DFT results

crystal; case; method; remark; result
amorphous Ta3N5; reaction Ta-N + HF → Ta-F + H-N of one molecule with one Ta-N bond, lowest found in a search over such bonds; r²SCAN+rVV10; "this method missed its lab check on reaction energies; a learned potential made the glass; the search is unsure in glasses with a metal; the attacked bond doesn't fully break"; reaction energy ΔE referenced to the isolated molecule and the bare glass, negative if favorable -1.97 eV
ordinary oxygen site in the vicinity of the interface of amorphous SiO2 on amorphous InGaZnO4; 4.2 Å into the amorphous InGaZnO4 from interface 1, total charge +1, reaction: O-H → H on another O, sought towards the channel's middle; r²SCAN + transition-state theory with a kT/h prefactor; "one path at one site in one model; the reactants have a lower arrangement; not checked against measurements"; "log₁₀ of the forward reaction rate (s⁻¹) including zero-point energy at 125 °C 10.6; log₁₀ of the forward reaction rate (s⁻¹) including zero-point energy at 400 °C 11.8"
hydroxylated bixbyite In2O3(111), OH_br density = 3.4 nm⁻² (br = bridging); reaction O-H* + SnMe4 → O-SnMe3* + CH4 (first ligand exchange), 1.78 nm² slab cell; r²SCAN+rVV10; this method missed its lab check on barriers; "activation barrier from the adsorbed state 0.98 eV; energy of the transition state above the separated reactants 0.24 eV; E_b,rev referenced to the adsorbed products 1.28 eV; overall energy barrier including desorption (largest rise from any state to a later one) 0.98 eV"
indium gallium oxide (amorphous, 1 In per 5 Ga); "Ga atom (neighbours O at 1.80, 1.83, 1.88 and 1.89 Å; nearest metal Ga at 3.05 Å; 4.66 Å from the defect) at an O vacancy (charge +1; the missing O was bonded to 3 Ga; nearest metals Ga at 1.8 Å, Ga at 1.8 Å, Ga at 2.1 Å, Ga at 3.6 Å and Ga at 3.7 Å)"; HSE06 on r²SCAN geometries; "a learned potential made the glass; this form is never the stable one in HSE06"; "integrated s spin density within the atom's PAW sphere 0.004 electrons; p-electron spin moment of the atom within its PAW sphere 0.003 electrons; d-orbital spin population in the atom's PAW sphere 0.001 electrons"